{"formula": "vacuum-separated HfO₂ (101) slab containing 5 cation planes and constructed from the tetragonal structure (space group P42/nmc)", "case": "Miller indices referred to a 3.6 × 3.6 × 5.2 Å cell, 1 H₂O adsorbed per 45 Å² surface cell on each side", "xc": "LDA on r²SCAN+rVV10 geometries", "remark": "the same calculation in r2SCAN+rVV10 missed its lab check", "surface energy γ (mean of both faces, relative to the crystal and free H2O at 0 K) [J m⁻²]": 0.7, "energy of adsorption on the initially bare film, per H₂O (negative when energetically favoured) [eV]": -2.101}
{"formula": "isolated slab with 8 metal-atom layers built from bulk ferroelectric Pca21 ZrO₂ in the (101) orientation", "case": "polar axis: c, adsorbed NH₃: 3 per face, cell area: 37 Å²", "xc": "r²SCAN+rVV10", "remark": "not checked against measurements; it may have no barrier to the lower form; sensitive to the arrangement of H; only metastable", "electron potential energy in vacuum outside the positive polar surface minus that outside the negative one [eV]": -1.87, "ionization energy shift with respect to the bare film (referenced to the bulk band edge, average of both faces) [eV]": -1.66}